First-principles data

gaseous ZrCl3(OSiMe3) / PBE0-D3(BJ) / dipole moment: 3.60 D / HOMO energy: -8.73 eV / computed HOMO-LUMO gap: 6.89 eV / zero-point energy: 312.0 kJ/mol / standard entropy at 298 K: 531 J/(mol K) / harmonic wavenumber of the strongest infrared band: 980 cm-1
gaseous NbOF3, name: trifluorooxoniobium / ωB97M-V without VV10//ωB97X-D3(BJ) / dipole moment: 1.15 D